Computed values

compound, symmetry, case, method, formation energy [eV]
SrMg2Sn2, #129, "neutral native Sr interstitial, 30 atoms per supercell, pure elements as reference", MACE-MPA-0 (machine-learned potential), 1.8